Crystal & Space group & Theory & Result \\
\hline
TiV3Zn2C2 & P3m1 & r2SCAN & first-neighbor distance r(V–C) 2.00 Å; first-neighbor distance r(Ti–C) 2.08 Å; first-neighbor distance r(V–Zn) 2.73 Å \\
Li2YTl & Fm-3m & r2SCAN & first-neighbor distance r(Li–Tl) 2.95 Å; first-neighbor distance r(Li–Y) 2.95 Å \\
Ag₃F & #11 & r2SCAN & first-neighbor distance r(Ag–F) 2.42 Å \\
C₆H₆AgClO₄ & #63 & r2SCAN+rVV10 & first-neighbor distance r(H–C) 1.08 Å; first-neighbor distance r(O–Cl) 1.45 Å; first-neighbor distance r(Ag–C) 2.52 Å \\
O₆PuSr₂U & #14 & r2SCAN+U & first-neighbor distance r(U–O) 2.16 Å; first-neighbor distance r(Pu–O) 2.32 Å; first-neighbor distance r(Sr–O) 2.50 Å \\
Pt₃Ru₂ & #166 & r2SCAN & minimum Ru–Ru interatomic distance 2.58 Å; minimum Pt–Pt interatomic distance 2.72 Å \\
C₄F₉KO₃S & #2 & r2SCAN+rVV10 & first-neighbor distance r(C–F) 1.33 Å; first-neighbor distance r(O–S) 1.44 Å; first-neighbor distance r(K–O) 2.65 Å \\
MnNi₂Rh₃ & #65 & r2SCAN & first-neighbor distance r(Ni–Rh) 2.56 Å; first-neighbor distance r(Mn–Rh) 2.59 Å \\